First-principles data

Q: What does DFT-PBEsol give for a neutral molybdenum-site vacancy (site 2 of 2) in tetragonal MgMo4Ir5 (space group P4/mmm) (40-atom cell)?
A: The average DOS within approximately ±0.4 eV of the Fermi level is 0.720 states/eV per atom.

Q: What does DFT-r2SCAN give for a zinc substitutional on germanium in hexagonal dinickel germanide (space group P6_3/mmc) (1 in 12)?
A: The length of lattice vector a is 3.982 angstrom, the lattice parameter c is 5.018 angstrom, the doped-site bond distance d_avg, averaged over the 11 nearest neighbours is 2.534 angstrom and the relative variation of the volume per atom is -0.182 %.

Task: estimate the DFT-PBEsol result for trigonal YTlGeBr6 (space group P312).
Answer: average volume per atom 34.7 Å³/atom

Q: What does optPBE-vdW give for a silver substitutional on zinc in cubic zinc oxide (space group F-43m) (1 in 16)?
A: The substitution energy is 3.83 eV.

Q: What does DFT-r2SCAN give for Mg substituting for Ti in TiCoNi2Al4 (space group P4/mmm) (1 in 4)?
A: The substitution energy is 1.16 eV.

Q: What does DFT-PBEsol give for the (0001) surface of Au2In3 (space group P63/mmc) (6.6 Å film) (remark: doubtful: the k-mesh, or the interpolation on it, may be too coarse)?
A: The workfunction is 3.86 eV.

Q: What does HSE12s give for the (001) surface plane of tetragonal Ba2AgO4 (space group I4/mmm) (12.9 Å film)?
A: The workfunction is 3.71 eV.

Q: What does DFT-PBEsol give for tetragonal CoPt5Cu4 (space group P4/mmm)?
A: The elastic stiffness constant C13 is 197.8 GPa, the elastic stiffness constant C33 is 264.9 GPa, the elastic stiffness constant C44 is 109.9 GPa, the largest on-site spin moment is 1.987 μB, the Hill-averaged Poisson ratio is 0.340 and the polycrystalline longitudinal elastic wave velocity v_l is 4.595 km/s.

Task: estimate the DFT-r2SCAN result for a neutral H interstitial in RbKPb2I6 (space group R3) (30-atom cell).
Answer: maximum host-atom displacement 1.556 angstrom

Task: estimate the DFT-r2SCAN result for a scandium substitutional on copper in stannite Cu2CdSiTe4 (1 in 8) (remark: doubtful: the moment doesn't fit the electron count, so bands are partly filled on this k-mesh).
Answer: calculated widest band gap in the vicinity of the Fermi level 0.586 eV and calculated gap between the highest occupied and lowest unoccupied levels 0.000 eV

Task: estimate the HISS result for the (100) surface plane of orthorhombic HfWTi2O8 (space group Cmmm) (9.9 Å film) (remark: doubtful: the cells may differ in a second way, such as a distortion that only some of them made, so their differences needn't come from the stated change).
Answer: workfunction 4.88 eV

Q: What does vdW-DF-cx give for a neutral aluminum-site vacancy (site 5 of 8) in monoclinic Al8PAs3Sb4 (space group Pm) (32-atom cell) (remark: doubtful)?
A: The total magnetization of the cell is 1.069 μB.

Task: estimate the DFT (LDA) result for the (11-20) surface plane of rhombohedral Np2NSb (space group R-3m) (8.3 Å film).
Answer: average DOS within approximately ±0.2 eV of the Fermi level 3.056 states/eV per atom and DOS spin polarization near E_F 76.60 %

Q: What does TASK give for a neutral chromium-on-palladium antisite defect in a sheet of CrPd2O6 (27-atom cell) (remark: doubtful)?
A: The workfunction is 7.48 eV.

Task: estimate the vdW-DF3-opt2 result for a neutral copper-site vacancy in orthorhombic WMo3Cu2Al10 (space group Cmmm) (32-atom cell, from the pure elements) (remark: doubtful: it includes the strain energy of another functional's geometry).
Answer: formation energy E_f 1.39 eV

Q: What does DFT-HSE06 give for Sn substituting for Mg (next to 4 In and 8 Mg) in Mg6InAl (space group P4/mmm) (1 in 24)?
A: The substitution energy is 0.02 eV.